First-principles data

titanium disilicide (space group Fddd), bound O–vacancy pair, with the vacancy on the Ti site,
functional: r2SCAN
remark: not checked against measurements
log10 of the vacancies per host atom needed to trap half of the O (100 °C): -22.3
log10 of the vacancies per host atom needed to trap half of the O (400 °C): -12.5
log10 of the vacancies per host atom needed to trap half of the O (800 °C): -8.0

gold (space group Fm-3m), vacancy-trapped oxygen
functional: r2SCAN+rVV10 on rescaled r2SCAN geometries
remark: not checked against measurements
log10 of the vacancies per host atom needed to trap half of the O (100 °C): -7.5
log10 of the vacancies per host atom needed to trap half of the O (400 °C): -4.6
log10 of the vacancies per host atom needed to trap half of the O (800 °C): -3.2

hafnium nitride (space group Fm-3m), bound O–vacancy pair, with the vacancy on the Hf site,
functional: r2SCAN
remark: not checked against measurements; a site further from the vacancy may bind it more
log10 of the vacancies per host atom needed to trap half of the O (100 °C): -2.0
log10 of the vacancies per host atom needed to trap half of the O (400 °C): -1.6
log10 of the vacancies per host atom needed to trap half of the O (800 °C): -1.4

titanium monosilicide (space group Pnma), bound O–vacancy pair, with the vacancy on the Ti site,
functional: PBEsol on rescaled r2SCAN geometries
remark: not checked against measurements
log10 of the vacancies per host atom needed to trap half of the O (100 °C): -14.1
log10 of the vacancies per host atom needed to trap half of the O (400 °C): -8.0
log10 of the vacancies per host atom needed to trap half of the O (800 °C): -5.2

rhodium (space group Fm-3m), vacancy-trapped oxygen
functional: r2SCAN+rVV10 on rescaled r2SCAN geometries
remark: not checked against measurements
log10 of the vacancies per host atom needed to trap half of the O (100 °C): -23.8
log10 of the vacancies per host atom needed to trap half of the O (400 °C): -13.7
log10 of the vacancies per host atom needed to trap half of the O (800 °C): -9.0

tantalum nitride (space group P-6m2), bound O–vacancy pair, with the vacancy on the N site,
functional: PBEsol on rescaled r2SCAN geometries
remark: not checked against measurements
log10 of the vacancies per host atom needed to trap half of the O (100 °C): -81.0
log10 of the vacancies per host atom needed to trap half of the O (400 °C): -45.2
log10 of the vacancies per host atom needed to trap half of the O (800 °C): -28.7

rhodium silicide (space group Pnma), bound O–vacancy pair, with the vacancy on the Si site,
functional: r2SCAN+rVV10 on rescaled r2SCAN geometries
remark: not checked against measurements
log10 of the vacancies per host atom needed to trap half of the O (100 °C): -25.3
log10 of the vacancies per host atom needed to trap half of the O (400 °C): -14.2
log10 of the vacancies per host atom needed to trap half of the O (800 °C): -9.1

cobalt monosilicide (space group P2_13), bound O–vacancy pair, with the vacancy on the Co site,
functional: PBEsol on rescaled r2SCAN geometries
remark: not checked against measurements
log10 of the vacancies per host atom needed to trap half of the O (100 °C): -24.3
log10 of the vacancies per host atom needed to trap half of the O (400 °C): -13.7
log10 of the vacancies per host atom needed to trap half of the O (800 °C): -8.8

hafnium (space group P6_3/mmc), vacancy-trapped oxygen
functional: RPBE on rescaled r2SCAN geometries
remark: not checked against measurements; a site further from the vacancy may bind it more
log10 of the vacancies per host atom needed to trap half of the O (100 °C): -2.7
log10 of the vacancies per host atom needed to trap half of the O (400 °C): -1.8
log10 of the vacancies per host atom needed to trap half of the O (800 °C): -1.4

tantalum (space group Im-3m), vacancy-trapped oxygen
functional: r2SCAN+rVV10 on rescaled r2SCAN geometries
remark: not checked against measurements
log10 of the vacancies per host atom needed to trap half of the O (100 °C): -12.4
log10 of the vacancies per host atom needed to trap half of the O (400 °C): -7.0
log10 of the vacancies per host atom needed to trap half of the O (800 °C): -4.5